Calculated properties

Task: estimate the transition-state theory on HSE06-D3(BJ)//r²SCAN+rVV10 result for the reaction O-H* + Ru(tmm)(CO)3 → O-Ru(CO)3(tmm·H)* (Ru(tmm)(CO)3 = tricarbonyl(trimethylenemethane)ruthenium) at a full inhibitor layer of (dimethylamino)dimethyl(3,3,3-trifluoropropyl)silane (bound by SiMe2(C2H4CF3)(NMe2) + H* → SiC5H10F3* + C2H7N; 2.1 per nm²) on amorphous SiO₂ with 4.1×10¹⁴ OH/cm² (cell footprint 1.45 nm², gas pressure set to 10 Pa) (remark: not checked against measurements; from a constrained structure, not a true saddle; one patch of a glass that a learned potential made; the product can fall back, so it assumes a further step that takes 1 s; the slab has a lower form; with estimated vibrations).
Answer: log10(r_net / s⁻¹) per site at 150 °C, competing reactions neglected -18.2, log10(r_net / s⁻¹) per site at 250 °C, competing reactions neglected -17.5 and log10(r_net / s⁻¹) per site at 350 °C, competing reactions neglected -16.9

Q: What does RPBE//r²SCAN+rVV10 give for an inhibitor layer of aniline (bound by aniline → C6H6N* + ½ H2) on W(110) with a (2×1) overlayer of 0.5 ML O in threefold hollow sites (surface cell area 1.70 nm²) (remark: r2SCAN+rVV10 missed its lab check on layers' densities and losses)?
A: The θ_sat, until sites run out or further molecules gain over 0.6 eV less than the first is 3.5 molecules per nm².

Q: What does transition-state theory on HSE06-D3(BJ)//r²SCAN+rVV10 give for the reaction HfCl4 → HfCl3* + Cl* at a full inhibitor layer of pinacolborane (bound by HBpin + H* → BC6H12O2* + H2; 3.3 per nm²) on amorphous HfO₂ with 6.7×10¹⁴ OH/cm² (cell footprint 1.19 nm², gas pressure set to 10 Pa) (remark: not checked against measurements; from a constrained structure, not a true saddle; one patch of a glass that a learned potential made; the final products' energy is unknown; the top may be a constrained point on the way into the layer; with estimated vibrations)?
A: The log10(r_net / s⁻¹) per site at 150 °C, competing reactions neglected is -35.6, the log10(r_net / s⁻¹) per site at 250 °C, competing reactions neglected is -29.0 and the log10(r_net / s⁻¹) per site at 350 °C, competing reactions neglected is -24.5.

Task: estimate the transition-state theory on optB88-vdW//r²SCAN+rVV10 result for the reaction Mo(CO)6 → Mo(CO)5* + CO* on bare TiN(100) (1.16 nm² cell, gas at 10 Pa) (remark: r2SCAN+rVV10 missed its lab check on sticking probabilities; a higher saddle may lie on the way; an unconfirmed saddle; the product can fall back, so it assumes a further step that takes 1 s).
Answer: log10(r_net / s⁻¹) per site at 150 °C, competing reactions neglected 4.2, log10(r_net / s⁻¹) per site at 250 °C, competing reactions neglected 3.9, log10(r_net / s⁻¹) per site at 350 °C, competing reactions neglected 1.1 and log10(r_net / s⁻¹) per site at 450 °C, competing reactions neglected -1.2

Task: estimate the r²SCAN+rVV10 result for RuO4 adsorbed on clean ruthenium (101̄0) surface (surface cell area 0.92 nm²) (remark: a bond of the adsorbed molecule is much longer than in the gas; r2SCAN+rVV10's magnetism here may be an artefact).
Answer: closest-contact distance r_min from adsorbate Ru to surface Ru 2.53 Å, d_min(O_molecule–Ru_surface) 2.01 Å, maximum Ru-O bond elongation upon adsorption 23 % and total Bader charge of the adsorbed molecule -2.58 e